Computed values

clean Co(0001) vs. amorphous SiO₂ with 4.1 OH/nm², initial uptake of tricarbonyl(trimethylenemethane)ruthenium after the inhibitor aniline (100 Pa; a layer with a one-molecule gap in each cell wherever it stays), precursor supplied at 10 Pa
functional: transition-state theory on r²SCAN+rVV10 (no better than guessing on published processes)
remark: this method missed its lab check on sticking probabilities; first steps on ideal surfaces, not a film's selectivity; one patch of a glass that a learned potential made; the limits are for a further step that takes 1 s or no time; the reference surface relaxed to a lower form; the slab has a lower form; this approach missed its lab check on selectivity; uptake on Co(0001) is rough
lower bound on log10(r_uptake on Co(0001) / r_uptake on SiO₂) at 250 °C: 7.3
lower bound on log10(r_uptake on Co(0001) / r_uptake on SiO₂) at 350 °C: 7.0
log10(uptake rate on Co(0001) / uptake rate on SiO₂) at 250 °C, upper limit: 8.8
log10(uptake rate on Co(0001) / uptake rate on SiO₂) at 350 °C, upper limit: 10.3